Computed values

Formula	Functional	Remark	Result
cubic KCl(100)/cubic YNiSb(110), fit 3	r2SCAN+rVV10 with HSE06 band edges	-	valence offset (film less substrate) -4.71 eV; conduction offset (film less substrate) 1.48 eV
Pnma LaScO3(001) on I-42d CuInS2(110), fit 2	r2SCAN+rVV10 with HSE06 band edges	-	valence offset (film less substrate) -2.01 eV; conduction offset (film less substrate) 2.64 eV
cubic GaP(110)/cubic FeSi(110)	r2SCAN+rVV10 with HSE06 band edges	-	valence offset (film less substrate) -0.113 eV; conduction offset (film less substrate) 0.644 eV
cubic CsBr(110)/cubic SrMnO3(110)	r2SCAN+rVV10 with HSE06 band edges	-	valence offset (film less substrate) -0.336 eV; conduction offset (film less substrate) 3.28 eV
tetragonal AlGaAs2(100) [zincblende (110)]/tetragonal AgInS2(110)	r2SCAN+rVV10 with HSE06 band edges	-	valence offset (film less substrate) 0.791 eV; conduction offset (film less substrate) 1.09 eV
cubic MgS(100)/tetragonal LiOH(001)	r2SCAN+rVV10 with HSE06 band edges	-	valence offset (film less substrate) 2.94 eV; conduction offset (film less substrate) 0.591 eV
tetragonal Bi2OS2(001)/tetragonal BaTiO3(100)	r2SCAN+rVV10 with HSE06 band edges	-	valence offset (film less substrate) 1.87 eV; conduction offset (film less substrate) -0.478 eV
rhombohedral Al4C3(0001)/cubic MgAl2O4(111)	r2SCAN+rVV10 with HSE06 band edges	-	valence offset (film less substrate) 2.82 eV; conduction offset (film less substrate) -2.30 eV
tetragonal HfSiO4(100)/cubic InAs(110)	r2SCAN+rVV10 with HSE06 band edges	-	valence offset (film less substrate) -3.92 eV; conduction offset (film less substrate) 3.08 eV
rhombohedral Sb2TeSe2(0001)/cubic CdS(111)A	r2SCAN+rVV10 with HSE06 band edges	-	valence offset (film less substrate) 0.398 eV; conduction offset (film less substrate) -1.21 eV
P4/nmm BiOBr(001) on P4/nmm BiOCl(001)	r2SCAN+rVV10 with HSE06 band edges	-	valence offset (film less substrate) 0.375 eV; conduction offset (film less substrate) -0.194 eV
orthorhombic K2PtS2(011)/cubic Si(110)	r2SCAN+rVV10 with HSE06 band edges	-	valence offset (film less substrate) 0.00142 eV; conduction offset (film less substrate) 1.29 eV
P42/mnm SnO2(110) on P63/mmc Sc2O2S(0001)	r2SCAN+rVV10 with HSE06 band edges	-	valence offset (film less substrate) -2.74 eV; conduction offset (film less substrate) -3.13 eV
tetragonal Ga2Te5(101)/orthorhombic Ta3N5(001)	r2SCAN+rVV10 with HSE06 band edges	-	valence offset (film less substrate) 0.938 eV; conduction offset (film less substrate) 0.197 eV
orthorhombic SnS(100)/trigonal MgBr2(0001)	r2SCAN+rVV10 with HSE06 band edges	-	valence offset (film less substrate) 3.35 eV; conduction offset (film less substrate) -0.879 eV
orthorhombic P2O5(100)/cubic Xe(110)	r2SCAN+rVV10 with HSE06 band edges	-	valence offset (film less substrate) -2.83 eV; conduction offset (film less substrate) -2.19 eV
cubic ZnAl2S4(110)/cubic BaSnO3(110)	r2SCAN+rVV10 with HSE06 band edges	-	valence offset (film less substrate) 1.47 eV; conduction offset (film less substrate) 2.30 eV
rhombohedral RbTbSe2(0001)/tetragonal CuInSe2(110)	r2SCAN+rVV10 with HSE06 band edges	4f levels left out	valence offset (film less substrate) 1.04 eV; conduction offset (film less substrate) 2.84 eV
cubic CdTe(110)/cubic ZnS(110)	r2SCAN+rVV10 with HSE06 band edges	-	valence offset (film less substrate) 1.01 eV; conduction offset (film less substrate) -1.11 eV
orthorhombic CrSBr(001)/monoclinic Al2O3(100)	r2SCAN+rVV10 with HSE06 band edges	-	valence offset (film less substrate) 0.876 eV; conduction offset (film less substrate) -4.03 eV
Pnnm OsP2(101) on Fd-3m Ge(110), fit 3	r2SCAN+rVV10 with HSE06 band edges	-	valence offset (film less substrate) -0.521 eV; conduction offset (film less substrate) 0.185 eV
trigonal BaZnO2(0001)/hexagonal ZnO(11-20)	r2SCAN+rVV10 with HSE06 band edges	-	valence offset (film less substrate) 0.497 eV; conduction offset (film less substrate) 1.96 eV
cubic BP(111)B/rhombohedral B6As(0001), fit 2	r2SCAN+rVV10 with HSE06 band edges	-	valence offset (film less substrate) 1.30 eV; conduction offset (film less substrate) -0.141 eV
orthorhombic SrH2(011)/orthorhombic Cu2CdSiSe4(010)	r2SCAN+rVV10 with HSE06 band edges	-	valence offset (film less substrate) -0.605 eV; conduction offset (film less substrate) 2.03 eV
tetragonal Ba2PbO4(101)/rhombohedral BaTiF6(11-20)	r2SCAN+rVV10 with HSE06 band edges	-	valence offset (film less substrate) 4.83 eV; conduction offset (film less substrate) 0.597 eV
F-43m BP(110) on R-3m KPrTe2(10-14)	r2SCAN+rVV10 with HSE06 band edges	4f levels left out	valence offset (film less substrate) -0.332 eV; conduction offset (film less substrate) 0.0170 eV
monoclinic Ga2O3(100)/cubic ZnTe(100)	r2SCAN+rVV10 with HSE06 band edges	-	valence offset (film less substrate) -3.43 eV; conduction offset (film less substrate) -1.29 eV
P-4m2 HgCdTe2(001) [zincblende (100)] on Fd-3m Si(111), fit 3	r2SCAN+rVV10 with HSE06 band edges	-	valence offset (film less substrate) 0.149 eV; conduction offset (film less substrate) -0.534 eV
cubic AlAs(110)/trigonal HfSe2(0001)	r2SCAN+rVV10 with HSE06 band edges	-	valence offset (film less substrate) 0.0875 eV; conduction offset (film less substrate) 1.07 eV
SiC(111)B (F-43m)/trigonal HfS2(0001)	r2SCAN+rVV10 with HSE06 band edges	-	valence offset (film less substrate) 0.609 eV; conduction offset (film less substrate) 0.987 eV
tetragonal InGaSb2(100) [zincblende (110)]/cubic Si(110)	r2SCAN+rVV10 with HSE06 band edges	-	valence offset (film less substrate) 0.258 eV
cubic CsCl(110)/tetragonal CuGaS2(101)	r2SCAN+rVV10 with HSE06 band edges	-	valence offset (film less substrate) -2.16 eV; conduction offset (film less substrate) 2.25 eV